DFT results

rhombohedral Sb [R-3m], +4.5% shear strain between [11-20] and [0001] by r2SCAN+D3(BJ) → mean nearest-neighbour distance 2.903 angstrom, shortest Sb–X distance (X in the first shell) 2.903 angstrom, first-shell Sb bond distance (max.) 2.935 angstrom
B6NSb5 [Pmm2] by r²SCAN → mean atomic volume 16.1 A^3/atom